Computed values

Task: estimate the SevenNet-l3i5+D3(BJ) (machine-learned potential) result for zirconium trisulfide (ZrS3) (Cmcm) (+1.5% strain applied along the [001] axis).
Answer: volume 20.8 Å³ per atom

Q: What does DFT (PBEsol) give for B5P2AsSb2 (P1) (P1 ordering, 56% unlike pairs)?
A: The direction-averaged hole mass mh (harmonic mean) is 0.276 m₀, the G_VRH is 119.1 GPa, the Hill-averaged Young's modulus is 275.9 GPa, the highest zone-center phonon frequency of the computed cell is 770.7 cm⁻¹, the total-energy difference E − E(ordered C2) is 7.100 meV atom⁻¹ and the Poisson's ratio νH in the Hill approximation is 0.158.

Task: estimate the DFT (PBEsol) result for CsClF6 (R-3m) (remark: doubtful).
Answer: direction-averaged hole mass mh (harmonic mean) 6.668 m₀

Q: What does r2SCAN meta-GGA give for SrRh6Sn3P (P-6m2)?
A: The ρ is 9.466 g/cm3, the mean nearest-neighbor separation is 2.563 Å, the cell length a is 7.473 Å, the lattice parameter c is 3.962 Å and the avg. NN distance at the P site (9 neighbors) is 2.474 Å.

Task: estimate the SCAN+rVV10 result for YbScRh2Te2 (P-4m2).
Answer: DOS near EF (about ±0.2 eV) 0.526 states/eV per atom

Q: What does DFT-LDA give for Fe2AsI (R3m) (at a pressure of 3 GPa)?
A: The DOS near EF (about ±0.2 eV) is 1.044 states/eV per atom, the mean Fermi velocity ⟨vF⟩ is 1.493 10⁵ m/s, the DOS spin polarization near EF is 33.04 % and the maximum spin magnetic moment on a single atom is 1.922 μB.

Q: What does r2SCAN meta-GGA give for rocksalt barium oxide?
A: The volume is 21.3 Å³ per atom.

Task: estimate the DFT (PBEsol) result for Ti6AgSe8 (R-3).
Answer: bulk modulus B 55 GPa